Within r2SCAN+rVV10, the reaction As (adatom) + P (top layer) → As (top layer) + P (adatom) (incorporation of an adatom) on clean GaP(110) (1.25 nm² cell) (remark: not checked against measurements) is found to have an incorporation energy (negative if favourable) of 0.14 eV.